pentasodium aluminate in Pmmn, no. 59, H interstitial (H_{i}) | the study of a defect in DD-RSH-CAM (with r2SCAN's lattice and size correction) | EC − ED of interstitial hydrogen (DD-RSH-CAM): 1.59 eV | defect acceptor ionization energy EA − EV from DD-RSH-CAM: 5.10 eV | min(ET − EV, EC − ET) for the deepest defect level in DD-RSH-CAM: 1.59 eV | ΔE_form(H_i, q = +1, EF = E_VBM) from DD-RSH-CAM with a H2(g) reservoir: -3.54 eV